Simulation summary

GeSiC2 (P63mc), neutral C vacancy (next to 3 Ge and 1 Si), 32-atom cell, from the pure elements; PW91 (remark: doubtful: it includes the strain energy of another functional's geometry); defect formation enthalpy ΔH_f: 2.2 eV
ordered Cd0.5Hg0.5S0.25Se0.75 (Pm, No. 6); MACE-MPA-0 (machine-learned potential); K_0: 41 GPa